Computed values

At the r2SCAN+rVV10 level, the Hg4Rh(310) surface (Im-3m) shows a γ_surf of 0.94 J m-2.
At the DFT-PBEsol level, Cr8Mn (I4/mmm) shows a shear modulus of 137 GPa and an elastic modulus (E) of 348 GPa.
According to r2SCAN+rVV10, NaZn3GaSe5 (P213) has a theoretical density of 5.03 g/cm³, an E_hull (compound itself excluded from the hull) of 42 meV atom⁻¹ and an atomization energy per atom of 3.13 eV per atom.
At the DFT (r2SCAN) level, AlCuLi (P3m1) shows an incompressibility of 82 GPa.